DFT results

rigid-ion Morse (force field) run on Ca3 Ni2 O5 [Immm] (remark: doubtful: it relaxed to a cell whose proportions differ from the given one's by over 8%) finished: wavenumber of the lowest-lying optical phonon at the Brillouin zone centre (negative if imaginary) = -128.3 1/cm
GFN1-xTB (tight binding) run on C1 Ge3 Pb1 Si3 [R3m] (remark: without LO-TO splitting) finished: highest optical phonon frequency at Γ = 756 1/cm
DFT-HSE06 run on Ga2 N2 Nb1 Ti3 [P3m1] finished: average volume per atom = 13.0 Å³/atom
DFT-r2SCAN run on Ti2MoAl3 [Cmmm] finished: calculated E_gap = 0.00 eV
MACE-MPA-0 (machine-learned potential) run on Al4 Hf1 Ni5 [P4/mmm] (remark: without LO-TO splitting) finished: highest optical phonon frequency at Γ = 339 1/cm
r2SCAN+rVV10 run on CaPb2BrCl5 [Cm] finished: hole eff. mass (directional harmonic avg.) = 2.427 m_e, highest Gamma-point phonon wavenumber of the calculated cell = 247.0 1/cm, mixing enthalpy with respect to C2/m CaPb₂Br₆ and C2/m CaPb₂Cl₆ = 1.768 meV per atom
rMS-RPBEl run on P2 Pd1 Rb2 [Cmcm] finished: formation energy from the elements = -0.52 eV atom⁻¹
DFT-HSE06 run on Mg1 Nb2 S6 [C2/m], using the MgV₂S₆ cell parameters finished: calculated smallest direct gap = 2.121 eV
PET-MAD-S 1.6 (machine-learned potential) run on Ge3 Pb2 [R-3m] (remark: doubtful: it relaxed to a cell whose proportions differ from the given one's by over 8%) finished: incompressibility = 42 GPa
DFT-PBEsol run on Ni2 Pt2 W1 [C2/m] (remark: without LO-TO splitting) finished: highest optical phonon frequency at Γ = 225 1/cm
DFT-HSE06 run on AuZn [P-6m2] finished: wavenumber of the lowest-lying optical phonon at the Brillouin zone centre (negative if imaginary) = 141.1 1/cm
SCAN run on Hf2 Mo1 Pd1 [P4/mmm] finished: formation energy from the elements = -0.53 eV atom⁻¹